Computed values

Task: estimate the HSE06 on r2SCAN geometries result for a Zn atom (bonded to 4 O; 2.69 Å from the defect) at an O vacancy with two H 4.3 Å away (charge 0; as two H on metals; the missing O was bonded to 4 In; the metals nearest to the vacant site are In at 2.2 Å, In at 2.7 Å, In at 2.7 Å, In at 2.9 Å and Zn at 3.0 Å) in a-InZnO (In:Zn = 1:2) (remark: such values missed their lab check; a learned potential made the glass; includes a lasting rearrangement of the glass).
Answer: ⁶⁷Zn NQCC (C_Q) -29.7 MHz

Q: What does DFT-r2SCAN give for a Zn atom (bonded to 3 O; to 4 O without the defect; 1.73 Å from the defect) at an O vacancy (charge 0; the missing O was bonded to 4 Zn; nearest metals Zn at 1.6 Å, Zn at 1.7 Å, Zn at 1.8 Å, Zn at 2.0 Å and Zn at 3.4 Å) in amorphous In-Zn oxide (In:Zn = 1:5) (remark: such values missed their lab check; a learned potential made the glass; the sign means little, as η is near 1)?
A: The ⁶⁷Zn NQCC (C_Q) is -16.1 MHz and the asymmetry parameter of the nuclear quadrupole interaction is 0.90.

Task: estimate the DFT-r2SCAN result for a Zn atom (bonded to 4 O at 1.95 to 2.00 Å) (the higher in coupling of 2 such) in amorphous In-Zn oxide (In:Zn = 1:3) (defect-free, quenched sample 7) (remark: such values missed their lab check; a learned potential made the glass).
Answer: ⁶⁷Zn NQCC (C_Q) 17.0 MHz and asymmetry parameter of the nuclear quadrupole interaction 0.40

Q: What does HSE06 on r2SCAN geometries give for a Zn atom (bonded to 4 O; 3.58 Å from the defect) at an O vacancy with one H 2.7 Å away (charge -1; as H on metal; the missing O was bonded to 1 In, 1 Ga and 1 Zn; the metals nearest to the vacant site are In at 1.3 Å, Ga at 1.6 Å, Zn at 2.7 Å, In at 3.1 Å and Ga at 3.4 Å) in a-InGaZnO₄ (cooling rate 270 K/ps) (remark: such values missed their lab check; a learned potential made the glass; metals trap two of the electrons, and in HSE06 such forms are almost never as stable as charge +1)?
A: The ⁶⁷Zn NQCC (C_Q) is 26.3 MHz.

Q: What does DFT-r2SCAN give for a Zn atom (neighbours O at 1.84, 1.87 and 1.93 Å; nearest metal Zn at 3.01 Å; 2.29 Å from the defect) at an O vacancy (charge +2; the missing O was bonded to 4 Zn; nearest metals Zn at 2.0 Å, Zn at 2.1 Å, Zn at 2.1 Å, Zn at 2.3 Å and Ga at 3.3 Å) in amorphous indium gallium zinc oxide with an atomic ratio of In:Ga:Zn = 5:1:6 (remark: such values missed their lab check; a learned potential made the glass)?
A: The ⁶⁷Zn NQCC (C_Q) is 54.0 MHz and the asymmetry parameter of the nuclear quadrupole interaction is 0.55.

Task: estimate the DFT-r2SCAN result for a Zn atom (bonded to 4 O; 2.68 Å from the defect) at interstitial H (charge +1; as a hydroxyl; nearest metals Ga at 2.4 Å, Zn at 2.7 Å, In at 2.7 Å, Ga at 2.8 Å and In at 3.2 Å) in amorphous indium gallium zinc oxide with an atomic ratio of In:Ga:Zn = 3:2:1 (remark: such values missed their lab check; a learned potential made the glass).
Answer: ⁶⁷Zn NQCC (C_Q) 22.2 MHz and asymmetry parameter of the nuclear quadrupole interaction 0.84

Task: estimate the DFT-r2SCAN result for a Zn atom (bonded to 4 O; 2.58 Å from the defect) at interstitial H (charge -1; as a hydroxyl; nearest metals Zn at 2.2 Å, Zn at 2.4 Å, Zn at 2.4 Å, Zn at 2.5 Å and Zn at 2.6 Å) in amorphous Ga-Zn oxide (Ga:Zn = 1:2) (remark: such values missed their lab check; a learned potential made the glass; metals trap two of the electrons, and in HSE06 such forms are almost never as stable as charge +1; includes a lasting rearrangement of the glass).
Answer: ⁶⁷Zn NQCC (C_Q) -18.5 MHz and asymmetry parameter of the nuclear quadrupole interaction 0.51

Q: What does HSE06 on r2SCAN geometries give for a Zn atom (bonded to 4 O; 3.67 Å from the defect) at interstitial H (charge -1; as H on metal; nearest metals Zn at 1.8 Å, Zn at 1.8 Å, Zn at 2.6 Å, Zn at 2.8 Å and Zn at 2.8 Å) in a-GaZnO (Ga:Zn = 1:5) (remark: such values missed their lab check; a learned potential made the glass; usually not the lowest form at this charge)?
A: The ⁶⁷Zn NQCC (C_Q) is -19.5 MHz.